CoSi2 [Fm-3m], cleavage through a sheet of Sb on Si sites in the (111) plane, fluorite-type structure, 2.05 Sb per nm² or 1 per 4 primitive cells of the plane, neutral cell, cut between atomic planes 1.53 Å apart, with Si outermost on both sides / PBEsol on rescaled r²SCAN geometries (remark: not checked against measurements) / relaxed ΔW_sep per Sb atom (bulk-to-surface E_seg, negative if embrittling) -2.16 eV / change in relaxed work of separation ΔW_sep/W_sep,0 relative to the pure crystal -20.7 % / relaxed W_sep (total for the two surfaces) 2.71 J/m^2